PBE0-D3(BJ)//ωB97X-D3(BJ) run on appearance of H⁺ from gaseous CHF2CHF under electron impact (co-products: C2HF3 + 2 e⁻), parent molecule: 1,2,2-trifluoroethyl radical (remark: not checked against measurements) finished: thermochemical threshold at 0 K = 15.50 eV
r²SCAN run on peroxide O-O dimer (self-trapped holes, defect charge +2) in amorphous In-Ga-O (1:1 In:Ga), charge +2, as a peroxide ion, with O bonded to Ga at 1.90 Å, In at 2.42 Å, and O bonded to Ga at 2.05 Å, In at 2.29 Å, In at 2.36 Å (remark: a learned potential made the glass; the holes would rather be in the valence band) finished: O–O bond distance = 1.492 Å, highest defect-mode frequency in the harmonic, fixed-host approximation = 859 1/cm, mean QTAIM charge of those O atoms = -0.70 e
ωB97M-V//ωB97X-D3(BJ) run on fragmentation of gas-phase HNiPr2⁺ to CH3⁺ and neutral CH3CHNHCH(CH3)2, parent molecule: diisopropylamine (remark: not checked against measurements) finished: dissociation energy at 0 K = 5.40 eV
detailed balance with unit sticking on rev-vdW-DF2 run on cyclo[C(CH2CH3)CH2CH2CH2CH] adsorbed on Ru(10-15) (remark: this method missed its lab check on binding energies) finished: lg(k_des/s⁻¹) at T = 200 °C = -4.9, lg(k_des/s⁻¹) at T = 300 °C = -0.9, lg(k_des/s⁻¹) at T = 400 °C = 1.9
r²SCAN+rVV10 run on zinc- and zirconium-codoped wurtzite AlN, with 8.33% and 8.33% of cation sites occupied, respectively, (0001) film at +1% biaxial strain, one quasi-random Al40Zn4Zr4N48 cell (remark: this method missed its lab check) finished: kt^2 = 11.1 %
RPBE run on orthorhombic Ca2MgPd2 (Immm) (remark: not checked against measurements) finished: EPC constant λ = 0.149, λtr (∥ a) = 0.138, transport e-ph coupling strength in the b direction, λtr,b = 0.144, λtr along the c axis = 0.138, ω_log = 13.4 meV
r²SCAN+rVV10 with HSE06 band edges run on romarchite (SnO), Sn-site Cr (CrSn), with the pure elements as reservoirs (remark: an unsure finite-size correction; not checked against measurements) finished: formation energy with the Fermi level at midgap = -0.44 eV, equilibrium charge state for a mid-gap Fermi level = 0.00 e
GGA-PBEsol run on cubic Cu (Fm-3m), atomic hydrogen adsorbed on the (111) surface, unreconstructed, with the B step (close-packed, with a triangular microfacet), on the vicinal (332) surface with terraces 11.7 Å wide, one H per 7.6 Å of step, with H at the step, in an fcc hollow, bonded to 2 Cu of the step's edge and 1 Cu of the terrace (remark: converged only to about 0.04 eV) finished: ΔΦ relative to the clean surface = 0.05 eV
harmonic transition-state theory on r²SCAN+rVV10//rev-vdW-DF2 run on B–H bond scission of BH* to B* + H* over Mo(111) (remark: the same calculation in rev-vdW-DF2 missed its lab check on barriers) finished: log10 kf(200 °C) in s⁻¹ = 8.4, log10 kf(300 °C) in s⁻¹ = 9.1, log10 kf(400 °C) in s⁻¹ = 9.6, log10 of the reverse rate constant in s⁻¹ at 300 °C, per site at unit coverages = 8.4
ωB97X-D3(BJ) run on gaseous CF3I, name: trifluoroiodomethane finished: C–F distance (center to ligand) = 1.332 Å, distance between the carbon and iodine atoms = 2.130 Å, F–C–F angle = 108 deg, θ_F-C-I = 111 deg
rev-vdW-DF2 run on Ru/Si-terminated RuSi(110) (CsCl structure) with one Si atom at a depth of 2.1 Å replaced by Ga finished: z(Ga) − z(top atoms of clean surface) = -2.13 Å, off-centre displacement of the gallium atom = 0.02 Å, nearest Ga–Ru separation = 2.50 Å, nearest Ga–Si separation = 2.92 Å, Ga Bader charge = 0.60 e, maximum host-atom displacement Δr_max = 0.06 Å
ωB97X-D3(BJ) run on the transition state of the gas-phase silylation AlCl3 + SiH2Cl2 → Al(SiHCl2)Cl2 + HCl, singlet path finished: absolute value of the imaginary frequency = 839 1/cm, bond length d_Al–H of the additional bond between the two reacting species = 1.86 Å, MBO of the extra Al–H bond between the two reactants = 0.15, net charge of the first reactant fragment from Hirshfeld population analysis = -0.01 e
HSE06 on r²SCAN geometries run on InGaZnO4 (amorphous, quench rate = 270 K/ps), O atom (bonded to 1 Ga and 3 Zn at 1.94 to 2.11 Å), defect-free, quenched sample 7 (remark: such values missed their lab check; a learned potential made the glass) finished: C_Q(¹⁷O) = -2.50 MHz
r²SCAN ΔSCF on r²SCAN+rVV10 geometries run on bare Rh(111), surface Rh atom (bonded to 9 Rh, and to B of the adsorbate; 0.1 Å below the adsorbate-free surface's top heavy atom) beside intact adsorbed BCl3, coverage 1.01 per nm² (remark: its lab check passed, but had no case like this; at best metastable, as a reacted form is lower) finished: Rh 3d5/2 core-level binding energy (CLBE, Fermi-level reference, aligned to one measured peak) = 307.05 eV, binding energy offset of the rhodium 3d5/2 photoemission peak from the substrate's own peak = -0.17 eV, Rh 3d5/2 initial-state shift vs. the substrate line = -0.54 eV, Rh 3d5/2 final-state shift vs. the substrate line = 0.37 eV
r²SCAN run on Al grain-boundary self-diffusion along the Σ9(114)[1-10] symmetric tilt boundary of fcc Al (remark: this method missed its lab check) finished: Em(V_Al) along [1-10] = 0.31 eV, Em(V_Al) along [22-1] = 0.73 eV, migration energy of the Al self-interstitial atom (SIA) in the [1-10] direction = 0.00 eV, migration energy of the Al self-interstitial atom (SIA) in the [22-1] direction = 2.46 eV
vdW-DF2 run on AlCl3 on clean RuAl(110), coverage 1.00 per nm², intact (remark: at best metastable, as a reacted form is lower in r2SCAN+rVV10) finished: length of the shortest adsorbate-to-surface Al-Ru bond = 2.72 Å
rev-vdW-DF2 run on SiCl3N(CH3)2 adsorbed on Si-terminated tetragonal MoSi2(112) finished: d(N_ads–Si_surf), shortest = 2.19 Å, C-N bond length of the adsorbed species = 1.50 Å, N-Si bond length of the adsorbed species = 1.79 Å, maximum Si-Cl bond length within the adsorbate = 2.05 Å
r²SCAN+rVV10 run on amorphous MoO3 with 4.1 OH/nm² (model of the native oxide on Mo), reaction O-H* + Hf(NMe2)4 → O-Hf(NMe2)3* + HNMe2 (Hf(NMe2)4 = tetrakis(dimethylamido)hafnium) at a full inhibitor layer of ethanol (bound by EtOH + OH* → C2H5O* + H2O; 3.4 per nm²), 1.46 nm² cell (remark: not checked against measurements; from a constrained structure, not a true saddle; may be too low, as electrons probably enter the slab's coarsely sampled conduction band; one patch of a glass that a learned potential made) finished: ΔETS (vs. separated reactants) = -0.99 eV, activation energy Ea referenced to the adsorbed state = 0.89 eV
DLPNO-CCSD(T)/CBS//B3LYP-D4 plus ωB97M-V/SMD solvation with no outer waters run on ligand-exchange equilibrium [Hf(C2H3O2)(OH)3(H2O)2] + C2H4O2 ⇌ [Hf(C2H3O2)2(OH)2(H2O)2] + H2O in water, ligand, in any protonation state: acetate (remark: not checked against measurements, and ωB97M-V/SMD's mean absolute error on binding constants is 8.1 log units) finished: logarithm of the equilibrium constant (log_10 K) at 25 °C = 2.5
GGA-PBEsol run on Pbcn-phase HfO2 supercell with substitutional doping of 12.5 Sc per 100 cations and 6.25 F per 100 anions, stress-free, one quasi-random Hf28Sc4O60F4 cell (remark: not checked against measurements) finished: energy relative to the polar orthorhombic Pca2_1 phase = 65.8 meV per formula unit
HSE06 on r²SCAN geometries run on amorphous InGaZnO_x (In/Ga/Zn molar ratio 2/1/2), Zn atom (bonded to 4 O; to 5 O without the defect; 3.00 Å from the defect) at an O vacancy holding one H (charge -1; as H on metal; the missing O was bonded to 1 In, 1 Ga and 1 Zn; nearest metals Ga at 1.8 Å, Zn at 2.0 Å, In at 2.5 Å, Zn at 3.0 Å and Zn at 3.3 Å) (remark: such values missed their lab check; a learned potential made the glass; it may ionize in a larger cell; metals trap two of the electrons, and in HSE06 such forms are almost never as stable as charge +1; includes a lasting rearrangement of the glass; the sign means little, as η is near 1) finished: C_Q(⁶⁷Zn) = -30.7 MHz
transition-state theory on r²SCAN+rVV10 run on TiN (100) surface, no adsorbates, etch step *NH + HCl(g) → Cl (on 1 Ti) + *NH-H (HCl splitting its H-Cl bond; once the site has reacted with 1 HCl), 1.16 nm² cell (remark: not checked against measurements; a barrierless path may exist) finished: base-10 logarithm of the forward rate per unoccupied site in s⁻¹, from the gas at 1 Torr, 250 °C = 4.1, base-10 logarithm of the forward rate per unoccupied site in s⁻¹, from the gas at 1 Torr, 600 °C = 3.6, log10 k_ads→TS (s⁻¹) at 25 °C, adsorbed state as reactant = 4.9, log10 k_ads→TS (s⁻¹) at 250 °C, adsorbed state as reactant = 8.3, log10 k_ads→TS (s⁻¹) at 600 °C, adsorbed state as reactant = 10.1
GGA-PBEsol run on (100)-oriented 180° domain wall in tetragonal BaTiO3, at -2.5% biaxial strain across the polar axis (remark: not checked against measurements) finished: σDW = 27.8 mJ/m², areal energy barrier for rigid domain-wall motion by one step = 122.6 mJ/m², difference in polarization between the domains on either side of the wall = 101.7 μC/cm²
r²SCAN+rVV10 run on Ba-doped polar orthorhombic ZrO2 (Pca2₁) with Ba on 3.12% of cation sites and charge-compensating vacancies on 1.56% of O sites, clamped to the polar phase's (001) plane at -1% biaxial strain, in its own lowest orientation, one quasi-random Zr31BaO63 cell (remark: not checked against measurements) finished: min(apc, bpc, cpc) = 5.012 Å, intermediate pseudocubic lattice constant = 5.143 Å, longest edge of the pseudocubic cell = 5.238 Å